Simulation summary

| Formula | System | Theory | Remark | Thermochemical threshold energy at 0 K [eV] |
|---|---|---|---|---|
| gas-phase dissociative electron attachment e⁻ + CH2=C=O → CH2C⁻ + O | parent molecule: ketene | PBE0-D3(BJ)//ωB97X-D3(BJ) | not checked against measurements | 6.84 |
| gas-phase dissociative ionization e⁻ + GaEt2Cl → GaEtCl + C2H5⁺ + 2 e⁻ | - | PBE0-D3(BJ)//ωB97X-D3(BJ) | not checked against measurements | 10.98 |
| the gas-phase dissociative electron attachment e⁻ + TaF5(NHMe2) → TaF4(NHMe2)⁻ (as loosely held pieces) + F | - | ωB97M-V//ωB97X-D3(BJ) | not checked against measurements | 5.25 |
| dissociative electron attachment to gas-phase Sn(allyl) yielding allyl⁻ and Sn | - | CCSD(T)//ωB97X-D3(BJ) | not checked against measurements; an atom's spin-orbit lowering may be too small | 1.57 |
| gas-phase dissociative ionization e⁻ + SiMe2Cl2 → SiMeCl2 + CH3⁺ + 2 e⁻ | - | CCSD(T)//ωB97X-D3(BJ) | not checked against measurements | 13.80 |
| ion-pair production in the gas phase (e + HfF4(NH3) → NH3⁺ + HfF4⁻ + e) | - | PBE0-D3(BJ)//ωB97X-D3(BJ) | not checked against measurements | 10.59 |
| the gas-phase dissociative electron attachment e⁻ + SiH2(SiMe3) → SiH(SiMe3) + H⁻ | - | CCSD(T)//ωB97X-D3(BJ) | not checked against measurements | 2.39 |
| gas-phase dissociative electron attachment e⁻ + HNEt2 → CH3CHNHCH2CH3⁻ + H | parent molecule: diethylamine | CCSD(T)//ωB97X-D3(BJ) | not checked against measurements | 4.20 |